Calculated properties

Zr<sub>4</sub>InC<sub>2</sub>Se [P-6m2] / DFT (LDA) / D(E) averaged from about 0.2 eV below to about 0.2 eV above E<sub>F</sub> 0.221 states/eV per atom
LiCuH [P4/mmm], on the lattice of LiPdH / DFT (PBEsol) / D(E) averaged from about 0.2 eV below to about 0.2 eV above E<sub>F</sub> 0.239 states/eV per atom / average electron speed at the Fermi level 8.451 10⁵ m/s / direction-averaged ω<sub>p</sub> 6.910 eV / Drude ħω_p (ab-plane component) 7.304 eV / c-axis unscreened plasma energy 6.045 eV / direction-averaged resistivity scaling figure of merit (ρ<sub>0λ</sub>) 9.193 10⁻¹⁶ Ω m²
RuZnGaAl [F-43m] / hybrid DFT (HSE06) / D(E) averaged from about 0.2 eV below to about 0.2 eV above E<sub>F</sub> 0.395 states/eV per atom / average electron speed at the Fermi level 7.417 10⁵ m/s
Nb<sub>5</sub>Mo<sub>3</sub> [P4/mmm] / DFT (r2SCAN) / D(E) averaged from about 0.2 eV below to about 0.2 eV above E<sub>F</sub> 0.766 states/eV per atom
VNb<sub>2</sub>Rh<sub>3</sub> [P4/mmm] / DFT (LDA) / D(E) averaged from about 0.2 eV below to about 0.2 eV above E<sub>F</sub> 0.956 states/eV per atom
MoIr2CuAl4 [P4mm] / MS-PBEl / D(E) averaged from about 0.2 eV below to about 0.2 eV above E<sub>F</sub> 0.407 states/eV per atom / spin polarisation of the electronic states near the Fermi level 25.66 % / maximum local spin moment 0.611 μB
Ta<sub>2</sub>Nb<sub>3</sub>CN<sub>4</sub> [P-6m2] / DFT (r2SCAN) / D(E) averaged from about 0.2 eV below to about 0.2 eV above E<sub>F</sub> 0.281 states/eV per atom
hexagonal VB<sub>2</sub>, +3% uniaxial strain along [0001] / DFT (LDA) / D(E) averaged from about 0.2 eV below to about 0.2 eV above E<sub>F</sub> 0.428 states/eV per atom / average electron speed at the Fermi level 4.767 10⁵ m/s / E<sub>strain</sub> 9.846 meV per atom / σ<sub>uniaxial</sub> (tensile > 0) 13.93 GPa
ZrPt2 [I4/mmm] / LDA (VWN) / D(E) averaged from about 0.2 eV below to about 0.2 eV above E<sub>F</sub> 0.589 states/eV per atom / average electron speed at the Fermi level 3.657 10⁵ m/s
Ca<sub>2</sub>MgAl<sub>3</sub> [R-3m] / vdW-DF3-opt1 / D(E) averaged from about 0.2 eV below to about 0.2 eV above E<sub>F</sub> 0.548 states/eV per atom
CoMgSb [F-43m] / hybrid DFT (HSE06) / D(E) averaged from about 0.2 eV below to about 0.2 eV above E<sub>F</sub> 0.597 states/eV per atom / average electron speed at the Fermi level 6.771 10⁵ m/s / polycrystalline shear modulus in the Voigt-Reuss-Hill approximation 48.53 GPa / Hill-averaged Young's modulus 125.2 GPa / elastic modulus C<sub>11</sub> 171.8 GPa / elastic modulus C<sub>12</sub> 62.86 GPa
LiIr<sub>2</sub>Ge<sub>2</sub> [I4/mmm] / DFT (r2SCAN) / D(E) averaged from about 0.2 eV below to about 0.2 eV above E<sub>F</sub> 0.396 states/eV per atom / polycrystalline shear modulus in the Voigt-Reuss-Hill approximation 31.68 GPa / Hill-averaged Young's modulus 87.82 GPa / elastic modulus C<sub>11</sub> 205.6 GPa / elastic modulus C<sub>12</sub> 100.6 GPa / elastic modulus C<sub>13</sub> 87.98 GPa
Al<sub>2</sub>In<sub>2</sub>NAsSb<sub>2</sub> [Fmm2] / DFT (r2SCAN) / D(E) averaged from about 0.2 eV below to about 0.2 eV above E<sub>F</sub> 0.069 states/eV per atom
BaFeRhP2 [I-4m2], +1% uniaxial strain along [001] / BLYP / D(E) averaged from about 0.2 eV below to about 0.2 eV above E<sub>F</sub> 0.436 states/eV per atom
ZrAlC [P4/nmm] / AM05 / D(E) averaged from about 0.2 eV below to about 0.2 eV above E<sub>F</sub> 0.321 states/eV per atom
CsCl-type AuMg / HSE12+SOC / D(E) averaged from about 0.2 eV below to about 0.2 eV above E<sub>F</sub> 0.239 states/eV per atom / average electron speed at the Fermi level 15.39 10⁵ m/s